| Crystal | System | Theory | Remark | Result |
|---|---|---|---|---|
| freestanding (110)-oriented film of TiO2 in the α-PbO2 structure (Pbcn, 4 cation layers thick) | indexed on a 4.5 × 5.5 × 4.9 Å cell, with 2 H2O taken up on each face per 35 Å² cell | r²SCAN+rVV10 | not checked against measurements | mean bond length in cation layer 1 (counted from the surface, mean of both faces) 1.937 Å; mean bond length in cation layer 2 (counted from the surface, mean of both faces) 1.941 Å |
| amorphous In-Ga-Zn oxide (In:Ga:Zn = 1:4:1) | In atom (bonded to 5 O and 1 H; to 6 O without the defect; 1.87 Å from the defect) at an O vacancy holding one H (charge +1; as H on metal; the missing O was bonded to 1 In, 1 Ga and 1 Zn; nearest metals Ga at 1.9 Å, In at 2.1 Å, Zn at 2.2 Å, Ga at 3.5 Å and Zn at 3.6 Å) | DFT-r2SCAN | not checked against measurements; a learned potential made the glass; without the cell's charged background, about 0.2 eV higher per unit of positive charge; with the core hole its sign may differ | initial-state In 1s binding-energy shift (relative to its element's mean in the defect-free film) 0.45 eV; initial-state In 1s binding-energy shift (relative to the same atom without the defect) 0.61 eV |